crystal  symmetry  case  functional  result  lab value
rhombohedral HgP  No. 166  -  r2SCANh  net magnetization 0.00 μ_B/atom  -
monoclinic Tl<sub>3</sub>BS<sub>3</sub>  No. 11  -  HSE  theoretical E<sub>g</sub> (direct) 2.03 eV; theoretical E<sub>g</sub>^SOC 1.64 eV  -
rhombohedral Y<sub>8</sub>ThN<sub>6</sub>  No. 148  -  r²SCAN  ħω_p (r²SCAN) 3.25 eV; r2SCAN resistivity of a square wire of width 8 nm at room temperature 40.0 μΩ cm; ρ<sub>ph</sub>(77 K) from Ziman's formula with r2SCAN 3.08 μΩ cm; electron momentum relaxation time at room temperature (Drude model) 14.2 fs; phonon-limited temperature coefficient of resistivity α (r2SCAN, 300 K) 0.413 % per K; resistivity ratio of the least conductive to the most conductive direction at the r2SCAN level 6.25  -
AuGeTe  Pmn21  -  r²SCAN  transport spin polarisation P<sub>t</sub> (negative for minority spin) 0.00 %; minimum plasma energy ħω_p over all directions 1.01 eV; ħω_p (largest principal component) 4.86 eV; ρ<sub>0λ</sub> 27.0 10⁻¹⁶ Ω m²; ρ<sub>0λ</sub> along the optimal transport axis 16.2 10⁻¹⁶ Ω m²; highest ρλ among the transport axes 182.6 10⁻¹⁶ Ω m²  -
triclinic CuZn<sub>3</sub>InS<sub>5</sub>  No. 1  temperature: 300  HSE  lattice thermal cond. κ<sub>latt</sub> ∥ c (T = 300 K, HSE06, Boltzmann eq.) 10.92 W m-1 K-1  -
tetragonal CuAl<sub>3</sub>P<sub>2</sub>Se<sub>2</sub>  No. 115  -  r²SCAN  net magnetization 0.00 μ_B/atom  -
rock salt hafnium(IV) carbide  No. 225  -  r²SCAN  ħω_p (r²SCAN) 3.67 eV; ρ<sub>ph</sub>(77 K) from Ziman's formula with r2SCAN 0.96 μΩ cm; τ<sub>Drude</sub> (300 K, r2SCAN) 27.9 fs; phonon-limited temperature coefficient of resistivity α (r2SCAN, 300 K) 0.509 % per K; resistivity ratio of the least conductive to the most conductive direction at the r2SCAN level 1.00; minimum over directions of the r2SCAN phonon-limited resistivity ρ at room temperature 12.98 μΩ cm  -
Li2HgGeO4  I-42m  -  r²SCAN  shear modulus 36 GPa; modulus of elasticity in tension 93 GPa  -
zinc blende aluminum monophosphide  No. 216  -  r²SCAN  net magnetization 0.00 μ_B/atom  -
Zn2TeS  Cm  -  HSE  theoretical bandgap energy 2.04 eV  ZnS0.5Te0.5 (alloy): band gap = 2.36 eV
RhBiSb  P21/c  -  r²SCAN  LSPR quality factor −ε′/ε″ (λ = 1550 nm) 0.00; reflectivity R(λ = 1550 nm) 57 %; polarised reflectance contrast ΔR at 1550 nm 6 points  -
matlockite-type barium fluoride iodide  -  temperature: 300  HSE  maximum directional lattice thermal conductivity κ<sub>lat</sub> at room temperature (BTE with HSE06 force constants) 1.47 W m-1 K-1; average lattice thermal conductivity without isotope scattering at room temperature from the Boltzmann transport equation using HSE06 1.23 W m-1 K-1; 4ph share of the total scattering rate of heat-carrying phonons at room temperature (HSE06 phonon BTE) 16.2 %; phonon mean free path at 50% cumulative lattice thermal conductivity at room temperature (BTE, HSE06) 5.6 nm; lattice contribution to the a-axis thermal conductivity at room temperature (HSE06 + BTE) 1.47 W m-1 K-1; lattice thermal conductivity along the b axis at room temperature from the Boltzmann transport equation with HSE06 1.47 W m-1 K-1  -
monoclinic Sc<sub>2</sub>Hf<sub>2</sub>N<sub>3</sub>(201) surface  No. 12  -  r²SCAN  work function 2.88 eV  -
orthorhombic Ag<sub>2</sub>CdGeS<sub>4</sub>  No. 33  -  HSE  theoretical E<sub>g</sub> (direct) 2.01 eV  band gap = 2.32 eV (orthorhombic, Pna2_1)
orthorhombic SrNi<sub>2</sub>Si  No. 59  -  r2SCAN+rVV10  theoretical bandgap energy 0.00 eV  -
trigonal Ti<sub>2</sub>SnO<sub>6</sub>  No. 162  -  HSE  theoretical E<sub>g</sub> (direct) 4.03 eV; mass per unit volume 5.37 g/cm³; decomposition energy (negative if stable) 61 meV atom⁻¹  -
tetragonal Mn<sub>3</sub>FeAl<sub>4</sub>  No. 123  -  r2SCAN+DMFT at 600 K with a fixed double counting, paramagnetic, with an assumed rate for phonons  paramagnetic-state electrical resistivity at 600 K from dynamical mean-field theory 137 μΩ cm; DMFT thermopower in the paramagnetic state at 600 K 1 uV/K  -
2H-niobium(IV) sulfide  No. 194  -  r2SCAN, from the optical spectrum  intraband plasma energy ħω_p 2.88 eV  -
zinc blende gallium monoarsenide  No. 216  carriers: electrons, per-atom: 0.1  r²SCAN  r2SCAN-calculated critical temperature for superconductivity at an electron doping level of 0.1 per atom 3.2 K; r2SCAN superconducting transition temperature from anisotropic theory with 0.1 added electrons per atom 3.3 K; e-ph coupling parameter for 0.1 excess electrons per atom using the r²SCAN functional 0.71; Allen-Dynes logarithmic average frequency ω<sub>ln</sub> for n-type doping of 0.1 carriers per atom, calculated with r2SCAN 8.5 meV  -
trigonal CaBi<sub>2</sub>O<sub>6</sub>  No. 162  -  DD-RSH-CAM with spin-orbit coupling  offset of the lowest direct gap above the band gap calculated with DD-RSH-CAM 0.21 eV  -
Y11Mg9Ni4  Cmmm  -  r²SCAN  percentage of the positive CTE contribution offset by negative-Grüneisen modes at room temperature (r2SCAN) 0.00 %; mean linear thermal expansion coefficient at room temperature within the full quasi-harmonic approximation (r2SCAN) 14.2 ×10⁻⁶ K⁻¹  -
rhombohedral MgMnSe<sub>2</sub>  No. 166  -  r²SCAN  bulk modulus B<sub>0</sub> 68 GPa  -
hexagonal CaNiZn(0001) surface  No. 189  without spin polarization  r²SCAN  work function 2.62 eV  -
rhombohedral Ni<sub>2</sub>FeSbO<sub>6</sub>  No. 146  -  derived from displacements and Berry phases for the dielectric response (r2SCAN+U)  mean infrared-active phonon frequency 326 cm-1  -